DFT results

X2-Sc2SiO5 (space group C2/c); DFT-HSE06; calculated Eg^dir 6.45 eV
SmZnPO (space group R-3m, No. 166); DFT-r2SCAN; formation enthalpy -2.07 eV/atom